Calculated properties

| formula | symmetry | case | method | remark | result |
|---|---|---|---|---|---|
| cesium sulphate | Pnma | Cs monovacancy (V_Cs), direct coordinates 0.33 0.25 0.91, Wyckoff symbol 4c | r²SCAN with HSE06 band edges | further charges may be stable | number of unpaired electrons (q = 0) 1; number of unpaired electrons (q = -1) 0.00 |
| ThAu2 | P6/mmm | (10-11) surface, ending in Au over Th | r²SCAN | - | E_surf 1.1 J m⁻² |
| indium gallium zinc oxide | P2/m | Li–W defect pair (Li_Zn–W_In), chemically ordered alloy | HSE06 | - | (2+/+) CTL above the VBM 2.33 eV; (2+/+) CTL below the CBM 0.65 eV; (+/0) CTL above the VBM 2.97 eV; (+/0) CTL below the CBM 0.01 eV |
| LiSrBi | Pnma | (101) surface plane, top layer Bi, then 2 Sr, from the bulk band edges | r²SCAN+rVV10 | - | electron affinity 2.2 eV |